Calculated properties

- Ir(111) with a quarter monolayer of O adsorbed at fcc hollows in a (2×2) pattern, surface Ir atom (bonded to 9 Ir, and to O of the adsorbate; 1.2 Å below the adsorbate-free surface's top heavy atom; one of 2 alike) beside reacted Si(OEt)4 (split into C6H15O3Si (on Ir and O) and C2H5O (on Ir)), at a coverage of 0.98/nm²: r²SCAN on r²SCAN+rVV10 geometries (remark: other products may be lower) Q_Bader of Ir (ground state) 0.17 e, Q_Bader of Ir (final state, incl. core-hole charge) 0.00 e, spread of the Ir 4f7/2 initial-state shifts across like atoms (highest minus lowest) 0.32 eV